Simulation summary

Crystal & System & Method & Remark & Upper limit to log₁₀ k at 100 °C (high-pressure limit, k in cm³ molecule⁻¹ s⁻¹) & Upper limit to log₁₀ k at 200 °C (high-pressure limit, k in cm³ molecule⁻¹ s⁻¹) & Upper limit to log₁₀ k at 300 °C (high-pressure limit, k in cm³ molecule⁻¹ s⁻¹) & Upper limit to log₁₀ k at 400 °C (high-pressure limit, k in cm³ molecule⁻¹ s⁻¹) \\
\hline
bimolecular gas-phase exchange ZrF$_{4}$ + Al(C$_{2}$H$_{5}$)$_{3}$ → Zr(C$_{2}$H$_{5}$)F$_{3}$ + Al(C$_{2}$H$_{5}$)$_{2}$F & - & collision-limit rate theory on CCSD(T)//ωB97X-D3(BJ) & not checked against measurements; no saddle was found, and the real rate may be far lower; the pair may be trapped as a complex & -9.8 & -9.7 & -9.6 & -9.5 \\
TiF4 + AlCl3 → TiClF3 + AlCl2F (gas-phase ligand exchange) & - & collision-limit rate theory on PBE0-D3(BJ)//ωB97X-D3(BJ) & not checked against measurements; no saddle was found, and the real rate may be far lower & -9.8 & -9.6 & -9.6 & -9.5 \\
gas-phase protolytic ligand exchange between Al(CH3)2Cl and (CH3)2NNH2 forming Al(CH3N(CH3)NH)(CH3)2 and HCl & - & collision-limit rate theory on PW6B95-D3(BJ)//ωB97X-D3(BJ) & the same calculation in ωB97M-V missed its lab check on rates; no saddle was found, and the real rate may be far lower; the pair may be trapped as a complex & -20.4 & -18.4 & -17.0 & -16.1 \\
gas-phase ligand exchange Al(CH3CH(CH3)O)(CH3)2 + Zn(C2H5)2 → Al(CH3CH(CH3)O)(C2H5)(CH3) + Zn(C2H5)(CH3) & - & collision-limit rate theory on PW6B95-D3(BJ)//ωB97X-D3(BJ) & not checked against measurements; no saddle was found, and the real rate may be far lower & -9.8 & -9.7 & -9.7 & -9.7 \\
gas-phase protolysis CuCl + HN(CH3)2 → Cu(N(CH3)2) + HCl & - & collision-limit rate theory on PBE0-D3(BJ)//ωB97X-D3(BJ) & the same calculation in ωB97M-V missed its lab check on rates; no saddle was found, and the real rate may be far lower; the pair may be trapped as a complex & -30.1 & -25.7 & -22.8 & -20.8 \\
the gas-phase protolysis Ni(tmeda)Cl2 + CH3OH → Ni(tmeda)(CH3O)Cl + HCl & tmeda: tetramethylethylenediamine & collision-limit rate theory on ωB97M-V//ωB97X-D3(BJ) & this method missed its lab check on rates; no saddle was found, and the real rate may be far lower & -24.3 & -21.3 & -19.3 & -17.9 \\
gas-phase ligand exchange Cu(P(CH3)3)Cp + AlH3 → CuH(P(CH3)3) + AlH2Cp & - & collision-limit rate theory on PBE0-D3(BJ)//ωB97X-D3(BJ) & not checked against measurements; no saddle was found, and the real rate may be far lower; one step's saddle wasn't found in DFT & -12.5 & -11.6 & -11.0 & -10.6 \\
gas-phase oxidative addition Rh(C2H4)Cp + SiH2Cl2 → RhH(SiHCl2)(C2H4)Cp & - & collision theory for hard spheres 5 Å across & not checked against measurements; no saddle was found, and the real rate may be far lower; may be far slower at low pressure & -9.6 & -9.5 & -9.5 & -9.4 \\
bimolecular gas-phase exchange MoO$_{2}$I$_{2}$ + AlH(CH$_{3}$)$_{2}$ → MoH(O)$_{2}$I + Al(CH$_{3}$)$_{2}$I & - & collision theory for hard spheres 5 Å across & not checked against measurements; no saddle was found, and the real rate may be far lower; the pair may be trapped as a complex & -9.5 & -9.5 & -9.4 & -9.4 \\
the gas-phase ligand exchange TaI5 + AlCl3 → TaClI4 + AlCl2I & - & collision-limit rate theory on r²SCAN-D4//ωB97X-D3(BJ) & not checked against measurements; no saddle was found, and the real rate may be far lower & -9.7 & -9.6 & -9.6 & -9.6 \\
reaction of ScBr$_{3}$ with CH$_{3}$OH to form Sc(CH$_{3}$O)Br$_{2}$ and HBr in the gas phase & - & collision-limit rate theory on r²SCAN-D4//ωB97X-D3(BJ) & the same calculation in ωB97M-V missed its lab check on rates; no saddle was found, and the real rate may be far lower; the pair may be trapped as a complex & -10.6 & -10.3 & -10.2 & -10.0 \\
gas-phase ligand exchange CuCl + Al(N(CH3)2)3 → Cu(N(CH3)2) + Al(N(CH3)2)2Cl & - & collision-limit rate theory on PBE0-D3(BJ)//ωB97X-D3(BJ) & not checked against measurements; no saddle was found, and the real rate may be far lower; the pair may be trapped as a complex & -16.4 & -14.5 & -13.3 & -12.4 \\
bimolecular gas-phase exchange Nb(CH$_{3}$O)$_{5}$ + Al(CH$_{3}$)$_{3}$ → Nb(CH$_{3}$O)$_{4}$(CH$_{3}$) + Al(CH$_{3}$O)(CH$_{3}$)$_{2}$ & - & collision-limit rate theory on ωB97M-V//ωB97X-D3(BJ) & not checked against measurements; no saddle was found, and the real rate may be far lower; the pair may be trapped as a complex & -9.5 & -9.5 & -9.4 & -9.4 \\
gas-phase protolysis ZnCl2 + HN(CH3)2 → Zn(N(CH3)2)Cl + HCl & - & collision-limit rate theory on PW6B95-D3(BJ)//ωB97X-D3(BJ) & the same calculation in ωB97M-V missed its lab check on rates; no saddle was found, and the real rate may be far lower & -25.8 & -22.3 & -20.0 & -18.4 \\
gas-phase protolytic ligand exchange between AlCl3 and CH3CH(CH3)OH forming Al(CH3CH(CH3)O)Cl2 and HCl & - & collision-limit rate theory on ωB97M-V//ωB97X-D3(BJ) & this method missed its lab check on rates; no saddle was found, and the real rate may be far lower; the pair may be trapped as a complex & -12.3 & -12.0 & -11.9 & -11.7 \\
bimolecular gas-phase exchange NbBr$_{5}$ + BH$_{3}$ → NbHBr$_{4}$ + BH$_{2}$Br & - & collision-limit rate theory on CCSD(T)//ωB97X-D3(BJ) & not checked against measurements; no saddle was found, and the real rate may be far lower & -9.5 & -9.4 & -9.3 & -9.2 \\